First-principles data

According to r²SCAN with half a core hole, an O atom (neighbours Zn at 1.95 Å (which has 5 O), Zn at 1.98 Å (4 O), Zn at 2.07 Å (5 O), In at 2.24 Å (6 O)) in amorphous In-Zn mixed oxide with a molar In-to-Zn ratio of 1:1 (pristine structure from quench run 2, 1 eV line broadening, absolute energy scale set by the measured peak of ZnO) (remark: not checked against measurements; a learned potential made the glass) has an O K-edge XANES peak height (absolute cross section, peak 1 of 2) of 0.95 Mb and a cross section at the 2nd of 2 maxima in the O K-edge NEXAFS of 1.30 Mb.
According to r2SCAN, B-doped monoclinic HfO₂ (P21/c) with B on 6.25% of cation sites and charge-compensating vacancies on 1.56% of O sites (unstressed, disorder represented by a single Hf₃₀B₂O₆₃ quasirandom cell) has a ⟨ε^S⟩, static relative permittivity of 16.6, a minimum principal value of the static relative permittivity tensor at fixed strain of 14.5, an intermediate principal static dielectric constant (strain-clamped) of 17.0 and a largest principal static dielectric constant at fixed strain of 18.3.
At the r²SCAN-D4/SMD//B3LYP-D4 level, the aqueous-phase oxidation of SiF₃-SnH₃ (a cluster representing SiGeSn) at the Si-Sn bond by the HO₂⁻ ion (3 further explicit waters, etchant at 1 mol/L, a second alternative to the lowest path found, multistep oxidation) (remark: this method missed its lab check; rough, as a constrained structure stands in for a saddle) shows a Δ‡G at 25 °C (greatest increase from the reactants or any preceding local minimum) of 29.4 kJ mol⁻¹.
At the r²SCAN+rVV10 level, the reaction SiMe3(NMe2) → SiMe3* + NMe2* (SiMe3(NMe2) = (dimethylamino)trimethylsilane) on bare WC(0001), ending in W (slab cell with a surface area of 0.88 nm²) (remark: an unconfirmed saddle) shows a net Bader charge of the reacting W atom at the TS of 1.00 e, a net Bader charge of the reacting Si atom at the TS of 2.53 e and a net Bader charge of the reacting N atom at the TS of -1.45 e.